DFT results

Formula	Symmetry	Method	Calculated electronic band gap [eV]
CoTiAl	#216	r2SCAN	0.0